{"formula": "CoGeNi3Si3", "sg": "Pm", "case": "+2% biaxial strain in the (001) plane, other dimensions held", "xc": "MACE-MPA-0 (machine-learned potential)", "energy relative to the unstrained cell [meV/atom]": 10.92, "mean in-plane stress, positive in tension [GPa]": 6.706}
{"formula": "BaRhAgAs2", "sg": "I-4m2", "case": "-1.5% biaxial strain in the (001) plane", "xc": "SevenNet-l3i5 (machine-learned potential)", "energy relative to the unstrained cell [meV/atom]": 1.632, "mean in-plane stress, positive in tension [GPa]": -0.811}
{"formula": "Ba2O6TiZr", "sg": "P4/mmm", "case": "-1% uniaxial strain along [001]", "xc": "DFT-PBE", "energy relative to the unstrained cell [meV/atom]": 1.129, "uniaxial stress, positive in tension [GPa]": -2.505}
{"formula": "ferroelectric orthorhombic O2Zr", "case": "-1.2% uniaxial strain along [001]", "xc": "rigid-ion Morse (force field)", "energy relative to the unstrained cell [meV/atom]": 2.238, "uniaxial stress, positive in tension [GPa]": -5.204}
{"formula": "GeO3Pb", "sg": "Pm-3m", "case": "+1% uniaxial strain along [001]", "xc": "SCAN", "energy relative to the unstrained cell [meV/atom]": 0.766, "uniaxial stress, positive in tension [GPa]": 2.303}
{"formula": "wurtzite SiGe", "sg": "P63mc", "case": "+3% biaxial strain in the (0001) plane", "xc": "Tersoff (force field)", "energy relative to the unstrained cell [meV/atom]": 22.74, "mean in-plane stress, positive in tension [GPa]": 5.444}
{"formula": "stannite Cu2GeTe4Zn", "case": "+2.4% biaxial strain in the (001) plane, other dimensions held", "xc": "PET-OMat-S (machine-learned potential)", "energy relative to the unstrained cell [meV/atom]": 9.953, "mean in-plane stress, positive in tension [GPa]": 2.242}
{"formula": "AlGa4InN6", "sg": "P3m1", "case": "-1% uniaxial strain along [0001]", "xc": "PET-MAD-S 1.6 (machine-learned potential)", "energy relative to the unstrained cell [meV/atom]": 1.207, "uniaxial stress, positive in tension [GPa]": -3.283}